First-principles data

## reaction Ti(CH3CH(CH3)O)4* → Ti(CH3CH(CH3)O)3* + CH3CH(CH3)O* on Si-terminated C49-TiSi2(021) (axes a < c < b)
RPBE//rev-vdW-DF2 results
remark: this method puts whole depositions too far uphill
reaction energy for separately adsorbed reactants and products: -0.70 eV

## CH3CH2OH* → CH2CH2OH* + H* on Mo(110) precovered with 5.3 Br/nm², periodic surface cell of 1.12 square nanometres
r²SCAN+rVV10//rev-vdW-DF2 results
remark: not checked against measurements; the layer rearranges into a higher form than its reference, and a lower one may exist
reaction energy for separately adsorbed reactants and products: -0.11 eV

## adsorbate-free wurtzite-type ZnO(10-10), surface O atom (bonded to 3 Zn, and to Hf of the adsorbate; 0.1 Å below the adsorbate-free surface's top heavy atom) beside the adsorbed product of the step HfCl3* → HfCl2* + Cl* (earlier: HfCl4 dissociates at its bond to Cl), 0.75 nm⁻² coverage
r²SCAN ΔSCF on r²SCAN+rVV10 geometries results
remark: its lab check passed, but had no case like this; the product may have lower forms
O 1s XPS binding energy referred to the vacuum level of the surface before adsorption and calibrated to a single measured peak: 535.16 eV
O 1s relative binding energy (substrate line set to zero): -0.31 eV
ΔBE_initial(O 1s) vs. substrate peak: -0.37 eV
O 1s XPS shift due to final-state effects, measured from the substrate's own peak: 0.06 eV

## amorphous In-Ga-Zn oxide (In:Ga:Zn = 1:2:1), O atom (bonded to 1 In and 2 Ga; 2.71 Å from the defect) at an O vacancy holding one H (charge -1; as H on metal; the missing O was bonded to 3 In and 1 Ga; nearest metals Ga at 2.3 Å, In at 2.3 Å, In at 2.4 Å, In at 2.5 Å and Zn at 3.1 Å)
LAK on r²SCAN geometries results
remark: such values missed their lab check; a learned potential made the glass; it may ionize in a larger cell; metals trap two of the electrons, and in HSE06 such forms are almost never as stable as charge +1; includes a lasting rearrangement of the glass
nuclear quadrupole coupling constant C_Q of ¹⁷O: 5.36 MHz

## cubic copper (space group Fm-3m, No. 225), B_i-C_i defect pair, supercell size: 108 sites
DFT (r2SCAN) results
B–C separation in the most stable configuration found: 1.56 angstrom

## Si27C18O45H54 model of porous organosilicate glass (SiCOH) with two methyls for every three silicon atoms, reaction Si-CH3 + HCl → Si-Cl + CH4 of one molecule with one Si-CH3 bond, attack on Si bonded to 3 O and 1 C, cleaving one typical 1.83 Å bond to C that carries 3 H and 1 Si, at 110°, 111° and 111° to that bond
r²SCAN+rVV10 results
remark: the glass is a bond-switching model
calculated zone-centre energy gap of the cell prior to the molecule's arrival: 6.24 eV
calculated band gap Eg of the simulation cell (Γ point, pre-reactive complex): 6.26 eV
calculated Eg(Γ) at the transition state: 4.92 eV
calculated Eg (supercell, Γ, product state): 6.20 eV

## V_Si near the fully strained Si0.5Ge0.5/Si(001) heterointerface, 4.9 Å into Si0.5Ge0.5 from interface 1, local environment 2 Ge + 2 Si
DFT (r2SCAN) results
remark: one site in one model; the same calculation in HSE06 missed its lab check
effective Hubbard correlation energy U of the defect at charge -1: 0.24 eV

## complexation reaction [Si(OH)4] + C4H6O5 ⇌ [Si(C4H4O5)(OH)2(H2O)] + H2O in aqueous medium, ligand, in any protonation state: L-malate
ωB97M-V/SMD//B3LYP-D4 with 12 explicit outer waters plus a DLPNO-CCSD(T) correction found without them results
remark: not checked against measurements, and ωB97M-V/SMD's mean absolute error on binding constants is 1.8 log units
log10(Keq) at T = 25 °C: -2.4

## rock salt ZnO with Mg on 8.33% of the cation sites, stress-free, one quasi-random Zn44Mg4O48 cell
DFT (r2SCAN) results
remark: the same calculation in r2SCAN+rVV10 missed its lab check
E − Ewz: 171.4 meV per formula unit

## dissociation of adsorbed CH2NCHC into adsorbed CHNCHC and H on the Co/Si-terminated CoSi(100) surface
rev-vdW-DF2 results
length of the breaking C-H bond in the transition state: 1.61 angstrom
ν‡ (magnitude of the imaginary frequency, fixed slab): 748 cm⁻¹
net QTAIM charge on the adsorbate in the transition state: -2.20 e
ZPE correction to Ea,fwd: -0.16 eV

## reaction Ir(CH3C(O)CHC(CH2)O)(acac)2* → Ir(acac)2* + CH3C(O)CHC(CH2)O* on Si-terminated IrSi(011) (axes b < a < c), acac: acetylacetonate
optB88-vdW//rev-vdW-DF2 results
remark: this method puts whole depositions too far uphill
reaction energy for separately adsorbed reactants and products: -2.05 eV

## amorphous CaMgSi2O6, reaction Si-O + H2O → Si-OH + H-O of one molecule with one Si-O bond, at one 1.91 Å bond picked for a low product, with the attacked Si bonded to 5 O, and the leaving O to 2 Si and 1 Mg at angles of 93° and 138° to the bond
r²SCAN+rVV10 results
remark: a learned potential made the glass; other bonds change too; the highest of 2 saddles
zero-point energy correction to the transition-state energy relative to the free gas and the empty glass: 0.04 eV

## perovskite SrTiO3 with 1 Hf for Ti in 4 formula units, (111) film at -2% biaxial strain, space group P1, pseudocubic axes a ≤ b ≤ c, single domain at 0 K and fixed strain
r²SCAN+rVV10 with PBEsol's Born charges and ε∞ results
remark: this method missed its lab check; for one orientation of the dopants; seems to include a switch that may be irreversible; the cell is polar, so this may be a frozen ferroelectric's response; omits the quantum motion that keeps real SrTiO3 non-polar
out-of-plane dielectric constant between fields of ±1 MV/cm: 191
out-of-plane ΔP at 1 MV/cm (stiffer polarity): 9.49 μC cm⁻²
out-of-plane energy storage density at 1 MV/cm (stiffer polarity): 3.75 J/cm³

## conversion of HCl and Zr(OH)3(NHZrF3) to ZrF3Cl and Zr(OH)3(NH2) in an aqueous medium, purely implicit solvation in pure water, undissociated molecules at 1 M
r²SCAN-D4/SMD//B3LYP-D4 results
remark: checked against only a few measurements
Gibbs free energy of reaction at 25 °C: -83.2 kJ mol⁻¹

## a parallel bilayer of WS2 sliding from AbA BcB to AbA CaC stacking, at +2% biaxial strain, sites lettered from the bottom, anions in capitals
HSE06-D3(BJ) on r²SCAN+rVV10 geometries results
remark: not checked against measurements
shift in the vacuum electrostatic potential step, Δ(V_above − V_below): 106.6 mV
switchable out-of-plane polarization P_2D (half the absolute change in dipole per area): 0.472 pC/m

## added Ru atom in a-HfSiO4, charge +4, Fermi level at the gap centre, ⟨lowest-energy site⟩ averaged over the simulation cells
PBEsol on r²SCAN geometries results
remark: not checked against measurements; a learned potential made the glass
solution energy referenced to bulk Ru: 6.60 eV
insertion energy relative to an isolated Ru atom: -1.17 eV

## m-zirconium dioxide, As substituting for O (As(O)), charge -1, on the O site with 3 Zr at 2.05 to 2.16 Å, atom: O with 3 Zr at 2.09 to 2.20 Å and 1 O at 2.67 Å, 2.7 Å from the defect
HSE06 ΔSCF on r²SCAN geometries results
remark: such values missed their lab check
O 1s binding energy shift with respect to the corresponding site in the pristine bulk: -0.65 eV
ΔEB(O 1s) relative to the perfect-crystal O site average: -0.90 eV

## gas-phase dissociative ionization e⁻ + NiCpF → NiCp + F⁺ + 2 e⁻
B2GP-PLYP-D3(BJ)//ωB97X-D3(BJ) results
remark: not checked against measurements
thermochemical threshold Eth(0 K): 22.01 eV

## a-InGaZnO4 obtained at a quenching rate of 270 K ps⁻¹, O atom (bonded to 1 In, 1 Ga and 2 Zn; 3.61 Å from the defect) at an O vacancy holding two H (charge +2; as one H on metal and a hydroxyl; the missing O was bonded to 1 In, 1 Ga and 2 Zn; nearest metals Ga at 1.8 Å, In at 2.1 Å, Zn at 2.4 Å, Zn at 2.5 Å and In at 3.5 Å)
HSE06 on r²SCAN geometries results
remark: such values missed their lab check; a learned potential made the glass
nuclear quadrupole coupling constant C_Q of ¹⁷O: 2.75 MHz

## orthorhombic Ti2Pd3 (space group Cmcm, No. 63), r2SCAN-relaxed structure, c < b < a
PBEsol + Boltzmann transport with a constant mean free path results
remark: not checked against measurements
orbital contribution to the transverse MR ratio (3-axis avg., B·λ = 100 T·nm): 3.1 %
orbital contribution to the transverse MR ratio (3-axis avg., B·λ = 1000 T·nm): 73 %
longitudinal Lorentz-force magnetoresistance Δρ/ρ0 (three-axis mean, B × mean free path = 100 T nm): 1.7 %
longitudinal Lorentz-force magnetoresistance Δρ/ρ0 (three-axis mean, B × mean free path = 1000 T nm): 30 %

## beta-silicon nitride (space group P63/m, No. 176), C–vacancy complex (C(N)–V(N)), ground-state configuration in each charge state
DFT (r2SCAN) results
remark: not checked against measurements
lowest eigenvalue of the elastic dipole tensor in charge state 0 (positive for lattice expansion): 0.2 eV
intermediate eigenvalue of the elastic dipole tensor in charge state 0 (positive for lattice expansion): 0.9 eV
elastic dipole tensor, max. principal value (q = 0, > 0 for expansion): 3.1 eV

## transition state for diffusion of H into the Al-terminated γ-TiAl(110) surface, indices of the four-atom cell, 1.5 H atoms/nm², between its most stable site up to 2.15 Å deep and that 2.15 to 4.3 Å deep
rev-vdW-DF2 results
vertical position of H above the clean surface's outermost atoms: -3.57 angstrom
H–Al NN distance: 1.72 angstrom
H–Ti NN distance: 1.73 angstrom
Bader charge of the hydrogen atom: -0.88 e

## bare RuAl(110), F atom (bonded to 2 Al of the surface) of reacted SF6 (split into F3S (on Ru), 2 × F (on Al and Ru) and F (on Al)), coverage 1.00 per nm²
RPBE ΔSCF on r²SCAN+rVV10 geometries results
remark: not checked against measurements; other products may be lower
ΔEB(F 1s) relative to S-bonded F in SF6 gas with the surface's pre-adsorption work function added: -5.31 eV

## wurtzite AlN with Mg on 6.25% of the cation sites and Mo on 2.08% of the cation sites, stress-free, one quasi-random Al44Mg3MoN48 cell
r²SCAN+rVV10 results
remark: the same calculation in HSE06 missed its lab check
calculated Eg (counting any defect levels): 1.48 eV

## H_i defect in amorphous In-Ga-Zn oxide, cation ratio In:Ga:Zn = 3:2:1, Fermi energy at EC, chemical potential set by ½H2
DFT (r2SCAN) results
remark: a learned potential made the glass; not checked against measurements; some of its traps are shallow in r2SCAN, and may ionise in a larger cell
std. dev. of formation energy over sites, q = -1: 0.42 eV

## atomic O adsorbed on a free monolayer of MoSe2, coverage 0.66 per nm²
r²SCAN+rVV10 results
remark: not checked against measurements
binding energy to the surface (negative if bound): -2.74 eV
adsorption energy relative to ½ O2: 0.09 eV

## AlN(10-10) fully covered with Al–NH2 and N–H groups (one adsorbate per top-layer Al or N), band of the scissor of NH2 bonded to Al and Hf (mixed with the scissor of NH2 bonded to Al; one mode per cell) at the reacting site after the step N-H* + HfCl4 → N-HfCl3* + HCl, slab model with a cell area of 0.9 nm²
DFT (PBEsol) results
remark: the product may have lower forms
harmonic normal-mode frequency: 1472 cm⁻¹

## polar orthorhombic (Pca21) ZrO2 with Ba on 3.12% of the cation sites and compensating vacancies on 1.56% of the O sites, (001) thin film under -3% biaxial strain, one quasirandom Zr31BaO63 supercell
r²SCAN+rVV10 results
Born effective charge Z* of Ba (average): 2.90 e
Born effective charge Z* of Zr (average): 5.36 e
Born effective charge Z* of O (average): -2.68 e

## bare TiN(100) surface, O atom (bonded to H and O; donating an H bond to N) of intact adsorbed H2O2, 0.86 nm⁻² coverage
r²SCAN ΔSCF on r²SCAN+rVV10 geometries results
remark: not checked against measurements; at best metastable, as a reacted form is lower
O 1s CLS (ref. O bonded to H and O in gaseous H2O2, work function of the adsorbate-free surface added): -5.91 eV
initial-state part of the O 1s shift (relative to O bonded to H and O in gaseous H2O2, after adding the adsorbate-free surface's work function): -0.32 eV
final-state (screening) part of the O 1s shift (relative to O bonded to H and O in gaseous H2O2, after adding the adsorbate-free surface's work function): -5.59 eV

## Al(N(CH3)2)F2 adsorbed on Al/Ni-terminated NiAl(110)
r²SCAN+rVV10//rev-vdW-DF2 results
remark: the same calculation in rev-vdW-DF2 missed its lab check
ΔE_ads (negative for stable adsorption): -2.60 eV
formation energy w.r.t. Al(s) + CH4(g) + NH3(g) + HF(g) + H2(g): -3.39 eV

## intermediate in the gas-phase ligand metathesis InF3 + Al(CH3)2Cl → InClF2 + Al(CH3)2F, singlet state, after bond formation but before bond cleavage
ωB97X-D3(BJ) results
S_rel (298 K, 1 bar, separated reactants as zero): -169.3 J/(mol K)
net Hirshfeld charge on the first reactant moiety: -0.08 e

## amorphous In-Ga-Zn oxide (In:Ga:Zn = 2:1:1), O atom (of a hydroxyl; neighbours Ga at 1.93 Å (which has 5 O), In at 2.08 Å (6 O); H at 0.979 Å; 0.98 Å from the defect) at interstitial H (charge -1; as a hydroxyl; nearest metals Ga at 2.4 Å, In at 2.7 Å, In at 2.9 Å, Zn at 2.9 Å and In at 3.1 Å)
DFT (r2SCAN) results
remark: such values missed their lab check; a learned potential made the glass; the structure isn't a minimum in HSE06; it may ionize in a larger cell; metals trap two of the electrons, and in HSE06 such forms are almost never as stable as charge +1; includes a lasting rearrangement of the glass; the sign means little, as η is near 1
nuclear quadrupole coupling constant C_Q of ¹⁷O: 6.57 MHz
asymmetry ηQ of the quadrupole coupling tensor: 0.92